According to r²SCAN, a neutral Sb vacancy in NiCuSb2 (space group P-3m1) (36-atom cell, from the pure elements) has a defect formation energy of 1.5 eV.

At the HSE level, a (010)-oriented Ba3Zn2As4 surface (space group C2/m, #12) (t_film = 9.0 Å) shows an electron affinity of 2.7 eV.